First-principles data

1. ScAlPAs (#156): PBEsol minimum optical phonon frequency ω_min at the Γ point (imaginary modes negative) 30.07 1/cm, mean high-frequency relative permittivity 9.506, long-wavelength index of refraction (isotropic average) 3.083
2. Heusler NbCo₂Sn: PBEsol minimum optical phonon frequency ω_min at the Γ point (imaginary modes negative) 109.2 1/cm
3. ordered Al₀.₂₅Ga₀.₇₅P (#156): PET-MAD-S 1.6+D3(BJ) (machine-learned potential) minimum optical phonon frequency ω_min at the Γ point (imaginary modes negative) 66.71 1/cm
4. ordered Mg₀.₆Zn₀.₂Cd₀.₂ (#44): HSE06 minimum optical phonon frequency ω_min at the Γ point (imaginary modes negative) 46.71 1/cm
5. LaCu₂Ga₃ (#191), (10-10) biaxial strain, ε = +1.6%: PET-OMat-S (machine-learned potential) minimum optical phonon frequency ω_min at the Γ point (imaginary modes negative) 65.83 1/cm
6. Hf₃BN₂ (#71), (001) biaxial strain, ε = -2.25%: PBEsol minimum optical phonon frequency ω_min at the Γ point (imaginary modes negative) 132.8 1/cm
7. SiP (#164), (0001) biaxial strain, ε = +1%: rev-vdW-DF2 minimum optical phonon frequency ω_min at the Γ point (imaginary modes negative) 106.5 1/cm
8. RbCs5P2 (P3m1): PET-OMat-S (machine-learned potential) minimum optical phonon frequency ω_min at the Γ point (imaginary modes negative) 32.83 1/cm
9. KIrSe2 (R3m): rev-vdW-DF2 minimum optical phonon frequency ω_min at the Γ point (imaginary modes negative) 100.8 1/cm
10. MgAsSe₂Br (#12): r²SCAN minimum optical phonon frequency ω_min at the Γ point (imaginary modes negative) 44.24 1/cm, mean phonon thermal conductivity κph at a temperature of 300 K 1.607 W m-1 K-1, orientation-averaged phonon thermal conductivity at 300 K for isotopically pure material 1.620 W m-1 K-1
11. K₂HfF₄BrCl (#8): PBEsol minimum optical phonon frequency ω_min at the Γ point (imaginary modes negative) 35.45 1/cm, mean high-frequency relative permittivity 2.482, long-wavelength index of refraction (isotropic average) 1.575
12. L12 Pt₃Ni (#221), strained +2.25% in shear between [110] and [001]: PBEsol minimum optical phonon frequency ω_min at the Γ point (imaginary modes negative) 119.8 1/cm
13. Au₃Cu₅ (#65), (001) biaxial strain, ε = +1.2%: MACE-MPA-0 (machine-learned potential) minimum optical phonon frequency ω_min at the Γ point (imaginary modes negative) 61.07 1/cm
14. L12 Pt3Ag (Pm-3m), +1.6% uniaxial strain along [001], other dimensions held: EAM (force field) minimum optical phonon frequency ω_min at the Γ point (imaginary modes negative) 91.14 1/cm
15. Cd₂GaBiO₆ (#146), with the lattice vectors of Cd₂AlBiO₆: PBEsol minimum optical phonon frequency ω_min at the Γ point (imaginary modes negative) 94.84 1/cm
16. PbO (Pnma), -2% biaxial strain in the (100) plane: rVV10 minimum optical phonon frequency ω_min at the Γ point (imaginary modes negative) 12.87 1/cm
17. L12 Au₃Cu, strained +2.4% in shear between [110] and [001]: EAM (force field) minimum optical phonon frequency ω_min at the Γ point (imaginary modes negative) 81.82 1/cm
18. ZrTeSe₄ (#12): r²SCAN+D3(BJ) minimum optical phonon frequency ω_min at the Γ point (imaginary modes negative) 42.22 1/cm
19. Ca₂ZnO₂Br₂ (#12): PBEsol minimum optical phonon frequency ω_min at the Γ point (imaginary modes negative) 61.96 1/cm, mean high-frequency relative permittivity 4.098, long-wavelength index of refraction (isotropic average) 2.024
20. InAl₄As₂Sb₃ (#8): PBEsol minimum optical phonon frequency ω_min at the Γ point (imaginary modes negative) 39.91 1/cm
21. LaNb₂Ru₃ (#123): SevenNet-0 (machine-learned potential) minimum optical phonon frequency ω_min at the Γ point (imaginary modes negative) 41.47 1/cm
22. MnPSe (#31): MACE-MPA-0 (machine-learned potential) (remark: doubtful: it relaxed to a cell whose proportions differ from the given one's by over 8%) minimum optical phonon frequency ω_min at the Γ point (imaginary modes negative) 106.9 1/cm
23. NbNiIrPt (#47): HSE06 minimum optical phonon frequency ω_min at the Γ point (imaginary modes negative) 76.54 1/cm
24. CsInSe₂ (#119), with the lattice vectors of CsInTe₂: HSE06 minimum optical phonon frequency ω_min at the Γ point (imaginary modes negative) 20.86 1/cm